First-principles data

r²SCAN+D3(BJ) predicts that BaCu2GeS3Se [P1] (remark: doubtful) has a mean clamped-ion dielectric constant of 6.842 and a n_avg (long-wavelength limit, mean over directions) of 2.616.
GAM predicts that K2NaOBr [P4/mmm] (remark: doubtful) has a mean clamped-ion dielectric constant of 3.042 and a n_avg (long-wavelength limit, mean over directions) of 1.744.
AM05 predicts that Rb5AgSOTe [P4mm] has a mean clamped-ion dielectric constant of 3.296 and a n_avg (long-wavelength limit, mean over directions) of 1.815.
GGA-PBEsol gives KBaSb [F-43m] a mean clamped-ion dielectric constant of 6.248, a n_avg (long-wavelength limit, mean over directions) of 2.500 and an optical birefringence (extraordinary minus ordinary) of 0.000.
r²SCAN+D3(BJ)-ATM predicts that Na2AlInH8 [Amm2] has a mean clamped-ion dielectric constant of 2.885 and a n_avg (long-wavelength limit, mean over directions) of 1.699.
r²SCAN+D3(BJ) predicts that Cs2H2S [C2/c] has a mean clamped-ion dielectric constant of 3.430 and a n_avg (long-wavelength limit, mean over directions) of 1.852.
r²SCAN+D4 gives BaGa2Se4 [Cccm] a mean clamped-ion dielectric constant of 5.364 and a n_avg (long-wavelength limit, mean over directions) of 2.316.
r²SCAN gives RbBiO2 [C2/c] a mean clamped-ion dielectric constant of 3.712 and a n_avg (long-wavelength limit, mean over directions) of 1.927.
GGA-PBEsol predicts that CaGe2Te3 [Immm] (remark: doubtful) has a mean clamped-ion dielectric constant of 29.91 and a n_avg (long-wavelength limit, mean over directions) of 5.469.
GGA-PBEsol predicts that In2Ga2AlP5 [R3m] (remark: doubtful) has a mean clamped-ion dielectric constant of 10.51 and a n_avg (long-wavelength limit, mean over directions) of 3.241.
r²SCAN gives CdZnSnSe4 [I-4] ((001) biaxial strain, ε = +2%) (remark: doubtful) a mean clamped-ion dielectric constant of 6.944 and a n_avg (long-wavelength limit, mean over directions) of 2.635.
r²SCAN gives AlGaS3 [Cc] a mean clamped-ion dielectric constant of 4.978 and a n_avg (long-wavelength limit, mean over directions) of 2.231.
GGA-PBEsol gives Ga2SiSe [I-42d] ((100) biaxial strain, ε = +0.5%) (remark: doubtful) a mean clamped-ion dielectric constant of 13.30 and a n_avg (long-wavelength limit, mean over directions) of 3.647.
GGA-PBEsol gives GePb2Si2C4Sn [P1] (remark: doubtful) a mean clamped-ion dielectric constant of 15.74 and a n_avg (long-wavelength limit, mean over directions) of 3.967.
GGA-PBEsol gives chalcopyrite AgGaS2 [I-42d] (remark: doubtful) a mean clamped-ion dielectric constant of 7.544 and a n_avg (long-wavelength limit, mean over directions) of 2.747. As measured, it has an electronic permittivity of 5.7 (chalcopyrite) and a refractive index of 2.32 (chalcopyrite).
DFT-LDA predicts that Li2HgBr4 [I-42m] (pressurized to 0.5 GPa) has a mean clamped-ion dielectric constant of 3.725, a n_avg (long-wavelength limit, mean over directions) of 1.930 and an optical birefringence (extraordinary minus ordinary) of 0.005.